DFT results

formula; system; theory; remark; initial-state O 1s binding-energy shift (relative to its element's mean in the defect-free film) [eV]; initial-state O 1s binding-energy shift (relative to the same atom without the defect) [eV]
amorphous In-Zn oxide (In:Zn = 5:1); "O atom (bonded to 3 In and 1 Zn; 3.55 Å from the defect) at an O vacancy (charge 0; the missing O was bonded to 3 In; nearest metals In at 1.6 Å, In at 1.7 Å, In at 2.0 Å and In at 3.8 Å)"; r2SCAN; "not checked against measurements; a learned potential made the glass; with the core hole its sign may differ"; 0.06; 0.11